1. Ga2B5N6P (space group R3m), -1% biaxial strain in the (0001) plane: DFT-r2SCAN mean atomic volume 8.1 Å³ per atom
2. Au<sub>4</sub>In (space group I4/m): DFT-HSE06 mean atomic volume 18.2 Å³ per atom
3. Ba<sub>6</sub>SnO<sub>8</sub> (space group Fm-3m): evGW@r²SCAN computed E<sub>g</sub>^dir 3.012 eV
4. Na<sub>2</sub>Nb<sub>2</sub>SeS<sub>5</sub> (space group Cm): DFT-r2SCAN formation enthalpy -1.13 eV/atom
5. GeSiC<sub>3</sub> (space group Imm2), at 5 GPa: DFT-r2SCAN lattice constant a 2.781 Å, unit-cell parameter b 16.04 Å, lattice constant c 4.366 Å, density ρ 4.663 g/cm³, mean nearest-neighbor separation 1.725 Å, minimum first-shell distance around Si 1.830 Å
6. KNi<sub>2</sub>Se<sub>2</sub> (space group I4/mmm): DFT-HSE06 (remark: doubtful: it relaxed to a cell whose proportions differ from the given one's by over 8%) formation enthalpy -0.52 eV/atom
7. ZnPbSeTe (space group P3m1): DFT (LDA) formation enthalpy -0.28 eV/atom
8. In<sub>2</sub>AgP (space group Cmcm): DFT-PBEsol density ρ 7.165 g/cm³, mean nearest-neighbor separation 2.590 Å, lattice constant a 10.36 Å, unit-cell parameter b 5.939 Å, lattice constant c 5.552 Å, avg. NN distance at the In site (15 neighbors) 3.349 Å